We ran RPA on RPBE's orbitals, for r²SCAN+rVV10's lowest face on Pt2Si in I4/mmm, tetragonal and found that its surface energy by the RPA is 1.67 J/m².
We ran the study of a defect (r²SCAN+rVV10, against HSE06's band edges) on Fe on Ga's site in Ga3AsTe2Se in Cm and found that its defect's formation energy in mid-gap, under the growth that favours it is 0.70 eV.
When BaPt3Ga2 in P6/mmm is calculated with LDA, the mean energy of a set of vacancies is 1.19 eV.
When SrMg3O4 in Pm-3m is calculated with r2SCAN, the shear modulus is 93 GPa and the Young's modulus is 226 GPa.
Experiment gives AgInGeSe4 (tetragonal) a band gap of 1.58 eV. We ran HSE06 on AgInGeSe4 in I-4, tetragonal and found that its calculated least direct gap is 1.91 eV, its calculated band gap with spin-orbit coupling is 1.81 eV, its density is 5.38 g/cm³ and its energy above competing phases is 5 meV/atom.
When Rb8Li8Mg7MoO16 in P1, triclinic is calculated with r2SCAN, the volume is 14.7 Å³/atom.
We ran r2SCAN on the Nb3W5 (01-12) surface in R-3m, rhombohedral and found that its work function is 4.63 eV.
We ran the RPA on the rivals' mixture (on r²SCAN's orbitals) on Hf2N in P42/mnm, tetragonal and found that its energy above the rivals' mixture by the RPA is 39 meV per atom.
When InAl2N3 in Cmc21, orthorhombic is calculated with r2SCAN, the shear modulus is 102 GPa and the Young's modulus is 258 GPa.
When the CuGa3(NO2)4(NO3)16 (20-1) surface in C2, monoclinic is calculated with r²SCAN+rVV10 (remark: may be polar), the surface energy is 0.30 J/m2.
When NaNi5Ge3 in Cmcm, orthorhombic is calculated with r2SCAN, the volume is 14.4 Å³/atom.
We ran RPA, on RPBE's structures on the Er2Pd2Pt4B (001) surface in P4/mmm, tetragonal and found that its adsorption energy of CO in the RPA is -1.85 eV.